First-principles data

CrMnB₂ in Amm2, No. 38 by r2SCAN meta-GGA -> net magnetic moment μ 0.00 μB per atom
CsSr₃PtI₅ in Pmmm, No. 47 by rev-vdW-DF2 -> net magnetic moment μ 0.00 μB per atom
ScTaOs₂ in Fm3̄m, No. 225 by DFT (PBE) -> net magnetic moment μ 0.00 μB per atom
LiAlW₂O₈ in P2, No. 3 by r2SCAN meta-GGA -> net magnetic moment μ 0.00 μB per atom